{"compound": "tetragonal HgZn₃Te₄(103)", "space_group": "I-42m", "method": "r²SCAN", "surface energy [J/m2]": 0.39}
{"compound": "alpha-chromium(III) oxide(0001)", "method": "r²SCAN+U", "surface energy [J/m2]": 1.91}
{"compound": "orthorhombic Ag₂ZnAl(111)", "space_group": "Pmm2", "method": "r²SCAN", "surface energy [J/m2]": 0.95}
{"compound": "orthorhombic Ca₂TiO₄(011)", "space_group": "Pbam", "method": "r²SCAN", "surface energy [J/m2]": 1.07}
{"compound": "Zr6Si2O15", "space_group": "Cm", "system": "(010) surface", "method": "r²SCAN", "surface energy [J/m2]": 1.74}
{"compound": "rhombohedral rubidium metaborate (RbBO₂)", "space_group": "R-3c", "system": "(01-12) surface plane", "method": "r²SCAN", "surface energy [J/m2]": 0.27}
{"compound": "monoclinic ScRh₁₆Pt₇(20-1)", "space_group": "Cm", "method": "r²SCAN", "surface energy [J/m2]": 2.33}
{"compound": "Ni3Zn", "space_group": "I4/mmm", "system": "(001) surface", "method": "r²SCAN", "surface energy [J/m2]": 2.19}